Simulation summary

Q: What does v2-sregTM give for Ta2Mo5(0001) surface (space group R-3m, rhombohedral) (12.8 Å thick film)?
A: The E_vac − EF is 3.96 eV.

Q: What does HSE06 give for HfTaPt2Si2 (space group Pmn21, orthorhombic)?
A: The theoretical VBM–CBM gap is 0.00 eV.

Q: What does PBEsol give for Ba2SrCa (space group F-43m, cubic)?
A: The mean atomic volume is 51.3 Å3/atom.

Task: estimate the PBEsol result for Co8Li3ZnGe4 (space group I4/mmm, tetragonal).
Answer: ΔEf -0.09 eV/atom

Q: What does HISS give for Ca3PtZn8 (space group R-3m)?
A: The density of states within about 0.4 eV of the Fermi energy is 0.340 states/eV per atom.

Q: What does PBEsol give for neutral antisite Sb on the In sublattice in InGa2AlSb4 (space group Amm2, orthorhombic) (relative to the pure elements, supercell of 32 atoms)?
A: The ΔEf is 1.49 eV.

Q: What does MACE-MPA-0 (machine-learned potential) give for MgCu2Zn4 (space group R-3m, rhombohedral)?
A: The ΔEf is -0.07 eV/atom.

Q: What does SOGGA give for Ba2CaCr2O6 (space group I4/mmm)?
A: The largest on-site spin moment is 2.669 μ_B.

Q: What does mBEEF give for Co3RuCu2Al6 (space group I4mm) (remark: doubtful: it includes the strain energy of another functional's geometry)?
A: The enthalpy of mixing ΔH_mix from the P4/mmm end members Ru2CuAl3 and Co2CuAl3 is 3.732 meV/atom.

Task: estimate the MGGAC result for Cs2AlH5 (space group P4/mmm, tetragonal).
Answer: electron effective mass m* 0.66 m_e

Q: What does PBEsol give for Ta5Mn (space group Cmmm, orthorhombic)?
A: The density of states within about 0.4 eV of the Fermi energy is 0.992 states/eV per atom.

Q: What does LDA give for a (100)-cut slab of Na3H2I (thickness: approx. 9 Å, indexing: ordered cell, substitution: K for outermost Na)?
A: The ionization potential (IP) is 4.34 eV.

Task: estimate the r2SCAN-L result for N substituting for Se (3-fold site) in LaRh6Se8 (space group R-3) (1 in 16) (remark: doubtful: it includes the strain energy of another functional's geometry).
Answer: substitution energy E_sub 1.45 eV

Q: What does r²SCAN give for a (110)-cut slab of Hf5RuRh4 (t ≈ 9 Å, outermost Rh atoms replaced with Cu)?
A: The E_vac − EF is 4.05 eV.

Task: estimate the PET-MAD-S 1.6 (machine-learned potential) result for the (010) surface of MgPb2SnSe4 (space group C2/m) (10.4 Å film).
Answer: surface energy γ 0.43 J/m^2

Q: What does r2SCAN+D4 give for Si substituting for N in InGaNAs (space group Pmc21) (1 in 8)?
A: The total spin moment per cell is 0.944 μ_B and the largest on-site spin moment is 0.171 μ_B.

Task: estimate the HSE06 result for HfTiNi2Ge2 (space group Cm, monoclinic).
Answer: mean atomic volume 15.5 Å3/atom

Q: What does rev-vdW-DF2 give for ZrW2Te6 (space group P-31m)?
A: The ΔEf is -0.18 eV/atom.

Task: estimate the PET-OMat-S (machine-learned potential) result for RhAu4 (space group I4/m, tetragonal).
Answer: lowest zone-center optical phonon frequency (negative if imaginary) 74.32 cm^-1

Q: What does LDA give for the (110) surface of Cs2NaTiBr6 (space group Fm-3m) (15.4 Å film)?
A: The density of states within about 0.2 eV of the Fermi energy is 0.740 states/eV per atom, the spin polarization near the Fermi level is 100 % and the largest on-site spin moment is 1.060 μ_B.

Q: What does PBEsol give for Cs2LiSb (space group Cmcm, orthorhombic)?
A: The electron effective mass m* is 0.19 m_e.

Task: estimate the r²SCAN result for SrLaF5 (space group P4/mmm).
Answer: mean atomic volume 14.3 Å3/atom

Q: What does r2SCAN+D3(BJ) give for a C dopant on an As site in Ba2MgAs2 (space group Ibam, orthorhombic) (1 of 12 replaced) (remark: doubtful: differences from other cells or methods may come from unequal k-meshes, smearings or other settings)?
A: The largest on-site spin moment is 0.566 μ_B.

Q: What does MS-PBEl give for Ga substituting for Sn (next to 4 Sn) in SiSn (space group I-4m2) (1 in 25)?
A: The density of states within about 0.4 eV of the Fermi energy is 0.107 states/eV per atom.

Task: estimate the HSE06 result for PtNi3(100) surface (space group I4/mmm, tetragonal) (9.0 Å thick film) (remark: doubtful: the cells may be in different spin or electronic states, so their differences needn't come from the stated change).
Answer: E_vac − EF 4.47 eV

Task: estimate the HSE06 result for Cl substituting for Se (site 7 of 7) in a sheet of Sn4SSe7 (1 in 21) (remark: doubtful).
Answer: E_vac − EF 5.12 eV

Task: estimate the PBEsol result for HfAuCuZn (space group F-43m).
Answer: C44 55.02 GPa and isotropic Poisson ratio (VRH) 0.419

Task: estimate the HSE06 result for MgHfPtZn(110) surface (space group F-43m, cubic) (4.5 Å thick film) (remark: doubtful: it includes the strain energy of another functional's geometry).
Answer: surface energy γ 1.44 J/m^2

Task: estimate the PBEsol result for neutral H at an interstitial site in Mo2Si3C5 (space group Cm, monoclinic) (relative to the pure elements, supercell of 30 atoms).
Answer: ΔEf 0.35 eV

Task: estimate the r²SCAN result for a Bi dopant on a Si site in Ba2CuSi2O7 (space group P-421m, tetragonal) (1 of 8 replaced).
Answer: total spin moment per cell 5 μ_B and largest on-site spin moment 0.709 μ_B

Task: estimate the optPBE-vdW result for neutral interstitial Sc in Ca2ScAg3 (space group P4/mmm, tetragonal) (24-atom host supercell).
Answer: density of states within about 0.4 eV of the Fermi energy 0.781 states/eV per atom

Q: What does r²SCAN give for Ta8Co (space group I4/mmm)?
A: The unit cell dimension a is 9.633 Å, the c-axis lattice parameter is 3.321 Å, the D_calc is 16.24 g/cm^3, the mean NN distance is 2.775 Å and the shortest interatomic distance d_min is 2.756 Å.